DFT results

compound, space group, method, result
C4H7I2NO2, Cc, DFT (PBEsol), hole conductivity effective mass (directional harmonic mean) 3.427 m₀
Sr2Ba2Mg2P2BiSb, Cm, HSE12, calculated Eg^dir 1.238 eV
Sc4SbTe2Se, I4/mmm, DFT (PBEsol), electronic density of states near the Fermi level (within about 0.2 eV) 0.584 states/eV per atom
PtSn2HfS8, P3m1, hybrid DFT (HSE06), absorption edge at α = 10 μm⁻¹ 2.515 eV; optical reflectivity at a wavelength of 589 nm 28.49 %; n at 589 nm 3.289; extinction coefficient at 589 nm 0.002; n at 193 nm 2.737; extinction coefficient at 193 nm 1.781